Crystal	Symmetry	Case	Functional	Remark	Result
Ba3Zr2O7	I4/mmm	Mn substituting for Zr (Mn_Zr)	r2SCAN with HSE06 band edges	further charges may be stable	E_ZPL (hole capture, initial charge -1) 2.80 eV; lattice relaxation energy for hole capture by the -1 charge state 1.08 eV; mean phonon energy ħω for hole capture at q = -1 67 meV; S (Huang–Rhys, lower bound) for h⁺ capture at q = -1 16.0; ΔEb (classical, nonradiative hole capture, q = -1) 0.69 eV; free-to-bound emission peak (radiative hole capture, initial q = -1) 1.72 eV
CdZnSe2	P-4m2	(001) surface, ending in half a plane of Cd over Se, from the bulk band edges	r2SCAN+rVV10	-	electron affinity 4.16 eV